DFT results

compound; space group; case; functional; remark; result
amorphous InGaZnO4 of low density (5.24 g/cm³); -; "O atom (bonded to 1 In and 2 Ga; 3.00 Å from the defect) at an O vacancy holding one H (charge -1; as H on metal; the missing O was bonded to 2 Ga and 1 Zn; nearest metals Ga at 1.4 Å, Ga at 1.4 Å, Zn at 1.9 Å, Ga at 3.8 Å and In at 3.8 Å)"; r²SCAN; "not checked against measurements; a learned potential made the glass; metals trap two of the electrons, and in HSE06 such forms are almost never as stable as charge +1; without the cell's charged background, about 0.2 eV higher per unit of positive charge; with the core hole its sign may differ"; "initial-state ΔBE(O 1s) vs. the O mean in the defect-free film 0.17 eV; O 1s binding energy shift without final-state effects, relative to the same atom in the absence of the defect 0.05 eV"
gas-phase reaction PtBr4 → PtBr3 + Br; -; -; PBE0-D3(BJ); "not checked against measurements; the functionals disagree widely; a ground state's spin is unsure"; "BDE at 298 K 160.4 kJ/mol; reaction entropy ΔSr (298 K, 1 bar) 143 J/(mol K)"
slab model of the orthorhombic Pca21 HfO2 (001) surface (free-standing, 6 cation layers); -; polar axis c, 1×2 cell, with 2 × (OH⁻ added on the positive face and H⁺ added on the negative face), doped with 1 Al for Hf and 1 F for O per 52 Å² cell, dopants in the outermost cation layer at the polarization's positive face; one-shot HSE06 on r2SCAN+rVV10 orbitals and geometries; the same calculation in r2SCAN+rVV10 missed its lab check; Al segregation energy ΔE_seg (mid-film reference, negative when energetically preferred) -1.192 eV per Al
bare TiN(100); -; "MoOCl4 adsorbed on a full inhibitor layer of butanal (bound by butanal → C4H7O* + ½ H2; 5.6 per nm²), less one molecule per cell,, 1.78 nm² cell, gas at 10 Pa"; transition-state theory on optB88-vdW//r2SCAN+rVV10; "not checked against measurements; its electronic state is in doubt; the adsorbed precursor is ionized, so this holds only at about one per cell; with estimated vibrations"; log10(θ) at adsorption-desorption equilibrium for the intact molecule, 400 °C, reactions ignored -1.1
Cl-covered Au(111) (5.2 Cl atoms per nm² on the terrace); -; etch step *AuCl2 + *Cl → AuCl3(g) (the Au is an adatom, and takes Cl from the terrace), 1.16 nm² cell; rev-vdW-DF2//r2SCAN+rVV10; "not checked against measurements; the saddle may be that of another motion"; "kinetic barrier 0.78 eV; Ea,rev (from the adsorbed products) 0.19 eV; highest overall barrier between any state and a later state, with the desorption step counted 3.03 eV"
single-layer SnS sheet with the SnS-type lattice; -; at +1% biaxial strain, uniform polarization reversal at fixed lattice; GGA-PBEsol; not checked against measurements; switching energy barrier 4.01 meV per 4-atom cell
gas-phase reaction SiMe3(NHSiMe3) + H2O → SiMe2(NHSiMe3)(OH) + CH4; -; -; transition-state theory on PBE0-D3(BJ); "not checked against measurements; the barrier from the reactants' complex may be much higher"; "lg(k′/s⁻¹) at 200 °C and 100 Pa coreactant partial pressure, pseudo-first-order -17.9; lg(k′/s⁻¹) at 300 °C and 100 Pa coreactant partial pressure, pseudo-first-order -14.5; lg(k′/s⁻¹) at 400 °C and 100 Pa coreactant partial pressure, pseudo-first-order -12.1"
clean ruthenium (0001) surface; -; "reaction [C2H3O2]* + Ru(EtCp)(dmpd) → dmpd* + [C2H3O2]Ru(EtCp)* (Ru(EtCp)(dmpd) = (2,4-dimethylpentadienyl)(ethylcyclopentadienyl)ruthenium) at a full inhibitor layer of acetic acid (bound by AcOH → C2H3O2* + ½ H2; 7.6 per nm²), less one molecule per cell,, 1.57 nm² cell, gas at 10 Pa"; transition-state theory on rev-vdW-DF2//r2SCAN+rVV10; "not checked against measurements; from a constrained structure, not a true saddle; with estimated vibrations"; lg(k/s⁻¹) for the reaction starting from the adsorbed state, 250 °C -32.9
a free-standing (100) film of 5 cation layers cut from antipolar orthorhombic (Pbca) HfO2; -; indexed on a 10.0 × 5.2 × 5.0 Å cell, bare; r2SCAN+rVV10; this method missed its lab check; "bulk-referenced out-of-plane strain between cation planes 1 and 2 (labeled from the higher-vacuum-level side) -2.3 %; bulk-referenced out-of-plane strain between cation planes 2 and 3 (labeled from the higher-vacuum-level side) 0.2 %; bulk-referenced out-of-plane strain between cation planes 3 and 4 (labeled from the higher-vacuum-level side) -1.1 %; bulk-referenced out-of-plane strain between cation planes 4 and 5 (labeled from the higher-vacuum-level side) 5.1 %"
the aqueous cleavage of the Al-N bond of [Al(OH)3-NH2]⁻ (a cluster model of AlN in an alkali) by OH⁻; -; 3 further explicit waters, etchant at 1 mol/L, hydrolysis; ωB97M-V/C-PCM//B3LYP-D4; "this method missed its lab check; the change with temperature is unreliable; continuum solvation is poor at so high a charge; the metal has fewer neighbors than in many solids, so may react far more easily than its film; the metal may hold too few waters; ωB97M-V's barriers on metals are below measured ones"; log10 of the Eyring rate constant per bond (s⁻¹) at 80 °C and 1 M etchant 10.7
I⁻ production by DEA to gas-phase GeBr2I with GeBr2 as the neutral fragment; -; -; r2SCAN-D4//ωB97X-D3(BJ); not checked against measurements; thermodynamic energy threshold E_thr at 0 K -1.93 eV
amorphous oxide with a metal composition of In:Ga:Zn = 4:2:3; -; "In atom (bonded to 4 O and 1 H; to 4 O without the defect; 2.01 Å from the defect) at interstitial H (charge -1; as H on metal; nearest metals Zn at 1.7 Å, In at 2.0 Å, Zn at 2.4 Å, Ga at 3.2 Å and In at 3.2 Å)"; HSE06 on r2SCAN geometries; "such values missed their lab check, which had only other elements; a learned potential made the glass; usually not the lowest form at this charge"; nuclear quadrupole interaction constant C_Q(¹¹⁵In) -366 MHz
clean tungsten (110) surface; -; "(cyclopentadienyl)tris(dimethylamido)hafnium adsorbed on a full inhibitor layer of acetic acid (bound by AcOH → C2H3O2* + ½ H2; 7.4 per nm²), 1.48 nm² cell"; rev-vdW-DF2//r2SCAN+rVV10; not checked against measurements; molecular adsorption energy, E(surface + molecule) − E(surface) − E(molecule) -0.51 eV
gas-phase reaction SiMe2(NH2)2 → SiMe2(NH2) + NH2; -; -; a collision-limit estimate on PBE0-D3(BJ); not checked against measurements; "log10 of an upper bound on the high-pressure rate constant in s⁻¹ at 200 °C -29.6; log10 of an upper bound on the high-pressure rate constant in s⁻¹ at 300 °C -21.3; log10 of an upper bound on the high-pressure rate constant in s⁻¹ at 400 °C -15.4"
gas-phase reaction ZnH(NMe2) → Zn(NMe2) + H; -; -; PBE0-D3(BJ); -; "reactant Zn-H distance to the leaving group 1.502 Å; total WMBO to the leaving ligand 0.64; relaxed stretching force constant of the bond being broken 239 N/m; QTAIM charge of the leaving ligand in the reactant -0.32 e; unrelaxed electronic dissociation energy 345 kJ/mol"
amorphous oxide with a metal composition of In:Ga:Zn = 2:1:2; -; "In atom (bonded to 5 O; 3.20 Å from the defect) at interstitial H (charge -1; as H on metal; nearest metals Zn at 1.7 Å, Zn at 1.7 Å, In at 2.7 Å, In at 3.2 Å and Zn at 3.4 Å)"; LAK on r2SCAN geometries; "such values missed their lab check, which had only other elements; a learned potential made the glass; usually not the lowest form at this charge"; nuclear quadrupole interaction constant C_Q(¹¹⁵In) -147 MHz
rutile-phase TiO2 containing 2 Sc in place of Ti and 1 vacant O site per 8 formula units; -; lowest arrangement found, (110) film at +2% biaxial strain, space group Imm2, the ideal rutile cell's axes a ≤ b, single domain at 0 K and fixed strain; LDA; "the same calculation in r2SCAN+rVV10 missed its lab check; functionals disagree on whether it's polar; for one orientation of the dopants; undoped rutile TiO2 comes out much too soft"; "average static dielectric constant 85.5; static dielectric constant perpendicular to the film 25.0; static relative permittivity along the a axis 100; static permittivity in the b direction 100; c-axis static dielectric constant 55.7"
a-Ga2O3; -; "H atom (of a hydroxyl; nearest O at 0.968 and 2.74 Å; its O has Ga at 1.94 Å (which has 5 O), Ga at 1.97 Å (5 O)) at interstitial H (charge +1; as a hydroxyl; nearest metals Ga at 2.4 Å, Ga at 2.5 Å, Ga at 3.0 Å, Ga at 3.3 Å and Ga at 3.4 Å)"; r²SCAN; "such values missed their lab check, which had only other elements; a learned potential made the glass"; "nuclear quadrupole coupling constant C_Q of ²H 0.292 MHz; ηQ 0.08"
Ir(CH2CHCH2)(CO)2(ads) → Ir(CH2CHCH2)(CO)(ads) + CO(ads) on Ir(211); -; -; rev-vdW-DF2; -; "length of the breaking Ir-C bond in the transition state 2.28 Å; absolute value of the transition-state imaginary frequency, frozen slab 155 cm^-1; q_ads(TS), net Bader charge -0.18 e; zero-point energy contribution to the forward activation barrier -0.02 eV"
gas-phase DEA reaction MoOCl2 + e⁻ → MoCl2⁻ + O; -; -; CCSD(T)//ωB97X-D3(BJ); "not checked against measurements; a large triples correction"; thermodynamic energy threshold E_thr at 0 K 4.35 eV
interstitial H at the Σ3 (111)[1-10] symmetric tilt grain boundary in CsCl-type RuAl; -; 3.24 solute atoms per nm²; LAK + Landauer transport; "the same calculation in r2SCAN missed its lab check on pure metals' clean boundaries; may not be converged"; "solute-induced increase in specific grain boundary resistance 0.070 fΩ m²; specific resistance (resistance × area) 1.60 fΩ m²; mean reflection coefficient for electrons 69.0 %; Landauer conductance per unit area 0.4307 ×10¹⁵ S/m²"
fragmentation of adsorbed SiH3CH3 into CH3 and SiH3 adspecies on Si-terminated NiSi2(111); -; -; harmonic transition-state theory on rev-vdW-DF2; this method missed its lab check on barriers; "log10(kf/s⁻¹) at 200 °C -5.0; log10(kf/s⁻¹) at 300 °C -2.1; log10(kf/s⁻¹) at 400 °C 0.0; 300 °C reverse rate constant per site at unit coverages, log10(k/s⁻¹) -8.9; log10 γ at 300 °C, γ = reaction probability per gas-surface collision -14.7"
gaseous NiCpF; -; name: (cyclopentadienyl)fluoronickel; ωB97M-V//ωB97X-D3(BJ); -; ground-state 2S + 1 value 3
ZnMe2 adsorbed on hydroxylated monoclinic ZrO2(-111), with 4.5 bridging OH per nm²; -; coverage 0.75 per nm², intact; r2SCAN+rVV10; a bond of the surface opens; "shortest interfacial C-Zr bond, adsorbate C to substrate Zr 2.67 Å; shortest interfacial Zn-O bond, adsorbate Zn to substrate O 2.08 Å; largest Zn-C bond length change, adsorbed minus free molecule 0.132 Å"
F-43m InAs host with silicon incorporated at 3.12% of the arsenic lattice positions (5.6×10²⁰ cm⁻³); -; periodic array of neutral dopants, at the undoped r2SCAN+rVV10 lattice, no spin-orbit coupling; TASK on r2SCAN geometries; not checked against measurements; "host-core-aligned shift of the valence band maximum (VBM) with doping 0.099 eV; spectral weight retained by the valence band edge 96 %; Si contribution to the valence band maximum 3.9 %; dopant-induced CB edge shift (host-core reference) 0.106 eV; conduction-band-edge spectral weight after doping 98 %; projection of the CBM state onto Si 1.2 %"
adsorbate-free Rh(111); -; "N atom (in H3N2; bonded to 2 H and N, and to Rh of the surface) of the adsorbed product of the step N2H4 → NHNH2* + H* (N2H4 dissociates at a bond to H), coverage 1.01 per nm²"; RPBE ΔSCF on r2SCAN+rVV10 geometries; the product may have lower forms; binding energy of the N 1s photoemission line (zero at the Fermi level, calibrated using one measured line) 400.52 eV
the aqueous equilibrium [Cd(H2O)7]²⁺ + C6H5O7³⁻ ⇌ [Cd(C6H5O7)(H2O)5]⁻ + 2 H2O; -; ligand, in any protonation state: citrate; LC-ωPBE-D3(BJ)/SMD//B3LYP-D4 with no outer waters; "the same calculation in ωB97M-V/SMD missed its lab check; the method's mean absolute error on like measurements is 8.8 log units"; base-10 logarithm of the binding constant K at 25 °C 15.5
F on O's site in amorphous Ga-Zn oxide (Ga:Zn = 1:2); -; at an O site originally bonded to Zn at 1.96 Å, Zn at 1.97 Å, Zn at 1.99 Å, Zn at 2.00 Å; HISS; "a learned potential made the glass; not checked against measurements; one site in one model"; (1+/1−) transition level below the conduction band -0.09 eV
substitutional C on the Se site in freestanding 1T-ZrSe2 monolayer; -; -; rev-vdW-DF2; "depends on the cell's size; a carrier spreads over the cell; a lower bound, as the guest's own compounds aren't counted; not checked against measurements"; "E_f(q=0) under Zr-rich conditions with graphite as the C reference 1.80 eV; E_f(q=0) under Se-rich conditions with graphite as the C reference 3.74 eV"
4H-SiC; -; Al_Si, 4H polytype, hexagonal (h) Si site, charge -1, no free-carrier scattering, averaged over directions; PBEsol (partly with r2SCAN force constants) + T-matrix and Boltzmann transport; "the same calculation in r2SCAN missed its lab check on dopants that give free carriers; the defect's scattering is probably a little low"; defect concentration giving ΔκL/κL,0 = −10% at 300 K 9.4e+19 per cm³
zb-GaN:Mg,Si with Mg on 25% and Si on 25% of cation sites; -; stress-free, one quasi-random Ga24Mg12Si12N48 cell; GGA-PBEsol; not checked against measurements; total energy relative to the wurtzite structure 24.7 meV per formula unit
C15 TaV2; Fd-3m; r2SCAN structure; r²SCAN; -; product of bulk resistivity and electron mean free path, ρ₀λ, for constant mean free path 9.48 ×10⁻¹⁶ Ω m²